DFT results

We ran DFT-r2SCAN on Ba$_{4}$SbSn in I4$_{1}$/amd (remark: metallic, and in good metals electrons carry most of the heat) and found that its K/μ is 2.21, its longitudinal sound velocity is 2.87 km s⁻¹, its shear wave velocity is 1.53 km s⁻¹, its average sound velocity is 1.71 km s⁻¹, its T$_{D}$ is 139 K and its glass limit of κ$_{lat}$ is 0.25 W/mK.
We ran DFT-r2SCAN on Co$_{2}$Sc$_{2}$V in C2/c and found that its net spin moment is 0.01 μB per atom.
We ran DFT-r2SCAN on Au$_{4}$Pd$_{3}$Zn$_{2}$ in Immm and found that its average atomic basin volume of palladium from Bader analysis is 16.6 Å³, its average atomic basin volume of gold from Bader analysis is 18.2 Å³ and its average atomic basin volume of zinc from Bader analysis is 11.2 Å³.
When ordered Ba$_{0.5}$Ca$_{0.5}$F$_{2}$ in P4/mmm is calculated with DFT-r2SCAN, the bandgap pressure coefficient α$_{P}$ is 19.4 meV/GPa, the computed hydrostatic deformation potential of the gap (dE_g/dlnV) is -1.37 eV, the computed hydrostatic deformation potential of the lowest direct gap (dE/d ln V) is -2.29 eV and the bulk modulus is 71.0 GPa.